reaction CH3OH* → CH3* + OH* on Ru(10-15) precovered with 1.2 dmpd per nm², 1.69 nm² cell, dmpd: 2,4-dimethylpentadienyl / optB88-vdW//rev-vdW-DF2 (remark: the same calculation in rev-vdW-DF2 missed its lab check on clean surfaces' barriers; the clean surface was searched harder than the layer; the clean surface's cell may differ in width) / energy of the transition state less that on the clean surface, both relative to the gas: 0.20 eV
TaCl* → Ta* + Cl* bond scission on Al-terminated Al<sub>3</sub>Ta (110) pre-covered with 17.2 Al nm⁻², supercell area of 1.4 nm² / RPBE//rev-vdW-DF2 (remark: a lower path, on which other bonds change too, may exist; the top lies below the separated reactants or products) / energy of the transition state less that on the clean surface, both relative to the gas: 0.18 eV
the reaction Si3H8* → SiH3SiHSiH3* + H* on Si-terminated TaSi2(10-12) precovered with 7.9 Br per nm², 1.53 nm² cell / r2SCAN+rVV10//rev-vdW-DF2 (remark: the same calculation in rev-vdW-DF2 missed its lab check on clean surfaces' barriers; the layer has a lower arrangement that the search missed; the surface itself rearranges; the layer rearranges into a higher form than its reference, and a lower one may exist; may include a further rebuilding of the surface; only an estimate, as no saddle converged; it binds differently on the clean surface) / energy of the transition state less that on the clean surface, both relative to the gas: 2.31 eV
MoO<sub>2</sub>Br<sub>2</sub>* dissociation to MoOBr<sub>2</sub>* + O* on CO/Mo(110) with 10.7 CO species/nm², supercell area of 1.12 nm² / optB88-vdW//rev-vdW-DF2 (remark: the same calculation in rev-vdW-DF2 missed its lab check on clean surfaces' barriers; the saddle has no imaginary mode on a rigid slab; further bonds break past the saddle) / energy of the transition state less that on the clean surface, both relative to the gas: 4.48 eV
*H<sub>2</sub>O<sub>2</sub> → *OOH + *H on Rh(111) predosed with chlorine to 6.0 atoms nm⁻², supercell area of 1.01 nm² / r2SCAN+rVV10//rev-vdW-DF2 (remark: the same calculation in rev-vdW-DF2 missed its lab check on clean surfaces' barriers; the slab's lower magnetic state isn't used; the clean surface's value is doubtful) / energy of the transition state less that on the clean surface, both relative to the gas: 0.32 eV
SiH<sub>3</sub>CH<sub>3</sub>* → SiH<sub>2</sub>CH<sub>3</sub>* + H* step on Si-terminated t-MoSi<sub>2</sub>(112) at a C<sub>6</sub>H<sub>6</sub> precoverage of 1.8 nm⁻², supercell area of 1.65 nm² / RPBE//rev-vdW-DF2 (remark: the clean surface's cell may differ in width) / energy of the transition state less that on the clean surface, both relative to the gas: 0.24 eV
Si<sub>2</sub>H<sub>6</sub>* + Cl* → SiH<sub>3</sub>SiH<sub>2</sub>* + HCl* on NbSi<sub>2</sub>(10-12) (Si termination, precovered with 9.1 Cl per nm²), supercell area of 1.53 nm² / rev-vdW-DF2 (remark: this method missed its lab check on clean surfaces' barriers; the layer has a lower arrangement that the search missed; the barrier may be too high, as the path starts above the reactants' lowest state; the surface itself rearranges; the layer rearranges into a higher form than its reference, and a lower one may exist; the search may have missed a lower arrangement of the layer; may include a further rebuilding of the surface; it binds differently on the clean surface) / energy of the transition state less that on the clean surface, both relative to the gas: 2.09 eV
splitting of surface-bound Al(CH<sub>3</sub>)<sub>2</sub>Cl into adsorbed Al(CH<sub>3</sub>)<sub>2</sub> and one chlorine adatom on the aluminum-terminated (100) face of RuAl precovered with 16.7 oxygen atoms per square nanometer, supercell area of 1.07 nm² / optB88-vdW//rev-vdW-DF2 (remark: the same calculation in rev-vdW-DF2 missed its lab check on clean surfaces' barriers; the layer has a lower arrangement that the search missed; the surface itself rearranges; counts from the reactant's rearranged layer; it binds differently on the clean surface) / energy of the transition state less that on the clean surface, both relative to the gas: -1.30 eV
bond scission in CH<sub>2</sub>CHCH* giving C<sub>2</sub>H<sub>2</sub>* and CH<sub>2</sub>* on the Si-terminated (111) facet of NiSi<sub>2</sub> bearing 15.6 Si adatoms per nm², supercell area of 1.15 nm² / optB88-vdW//rev-vdW-DF2 (remark: the same calculation in rev-vdW-DF2 missed its lab check on clean surfaces' barriers; the barrier may be too high, as the path starts above the reactants' lowest state; the surface itself rearranges) / energy of the transition state less that on the clean surface, both relative to the gas: -0.33 eV
the reaction H2O* → OH* + H* on Ir(211) precovered with 1.6 (MeCp) per nm², 1.82 nm² cell / RPBE//rev-vdW-DF2 (remark: the clean surface's cell may differ in width) / energy of the transition state less that on the clean surface, both relative to the gas: 0.03 eV
reaction Al(CH3)2Cl* → Al(CH3)Cl* + CH3* on Al-terminated γ-TiAl(110) precovered with 6.6 I per nm², supercell area of 1.37 nm² / r2SCAN+rVV10//rev-vdW-DF2 (remark: the same calculation in rev-vdW-DF2 missed its lab check on clean surfaces' barriers; the saddle has no imaginary mode on a rigid slab; the surface itself rearranges; the layer rearranges into a higher form than its reference, and a lower one may exist; may include a further rebuilding of the surface; the slab's lower magnetic state isn't used; it binds differently on the clean surface) / energy of the transition state less that on the clean surface, both relative to the gas: 2.20 eV
reaction Si<sub>2</sub>Cl<sub>6</sub>* → SiCl<sub>2</sub>SiCl<sub>3</sub>* + Cl* on Ni-terminated δ-Ni<sub>2</sub>Si(100) (axes b < a < c) precovered with 1.9 PF<sub>3</sub> per nm², supercell area of 1.05 nm² / RPBE//rev-vdW-DF2 (remark: the clean surface's value is doubtful) / energy of the transition state less that on the clean surface, both relative to the gas: 0.71 eV
SiCl<sub>4</sub>* → SiCl<sub>3</sub>* + Cl* on Si-terminated tetragonal WSi<sub>2</sub>(112) with 4.8 Cl/nm² preadsorbed, supercell area of 1.24 nm² / optB88-vdW//rev-vdW-DF2 (remark: the same calculation in rev-vdW-DF2 missed its lab check on clean surfaces' barriers; the barrier may be too high, as the path starts above the reactants' lowest state; the surface itself rearranges; the layer rearranges into a higher form than its reference, and a lower one may exist; the clean surface's value is doubtful) / energy of the transition state less that on the clean surface, both relative to the gas: 1.33 eV
the reaction MoO2Br2* → MoOBr2* + O* on Si-terminated Mo3Si(110) precovered with 7.4 Cl per nm², 1.35 nm² cell / rev-vdW-DF2 (remark: this method missed its lab check on clean surfaces' barriers; the saddle has no imaginary mode on a rigid slab; the layer rearranges into a higher form than its reference, and a lower one may exist; it binds differently on the clean surface) / energy of the transition state less that on the clean surface, both relative to the gas: 1.93 eV
the reaction SiH3CH3* → CH3* + SiH3* on Co/Si-terminated CoSi(100) precovered with 8.5 Cl per nm², 1.17 nm² cell / r2SCAN+rVV10//rev-vdW-DF2 (remark: the same calculation in rev-vdW-DF2 missed its lab check on clean surfaces' barriers; the saddle has no imaginary mode on a rigid slab; the layer rearranges into a higher form than its reference, and a lower one may exist; the slab's lower magnetic state isn't used; it binds differently on the clean surface; the clean surface's value is doubtful) / energy of the transition state less that on the clean surface, both relative to the gas: 2.85 eV
the reaction SiHCl3* → SiHCl2* + Cl* on Si-terminated C54-TiSi2(111) precovered with 3.7 N(CH3)2 per nm², 1.36 nm² cell / RPBE//rev-vdW-DF2 (remark: the barrier may be too high, as the path starts above the reactants' lowest state; the surface itself rearranges; only an estimate, as no saddle converged; it binds differently on the clean surface) / energy of the transition state less that on the clean surface, both relative to the gas: 1.46 eV
reaction SiH<sub>2</sub>Cl<sub>2</sub>* → SiHCl<sub>2</sub>* + H* on Si-terminated PtSi(011) (axes b < a < c) precovered with 15.8 Si per nm², supercell area of 1.58 nm² / optB88-vdW//rev-vdW-DF2 (remark: the same calculation in rev-vdW-DF2 missed its lab check on clean surfaces' barriers; the search may have missed a lower arrangement of the layer; it binds differently on the clean surface) / energy of the transition state less that on the clean surface, both relative to the gas: 0.23 eV